At the DFT (PBE) level, Zr2AlRu3 (P-3m1) (remark: doubtful: it includes the strain energy of another functional's geometry) shows an energy of mixing from ZrRu and AlRu in the Pm-3m structure of -37.87 meV/atom.